DFT results

1. beta-FeB (space group #62): r2SCAN+D3 formation energy -0.27 eV per atom [expt.: formation enthalpy -71.13 kJ/mol (298 K)]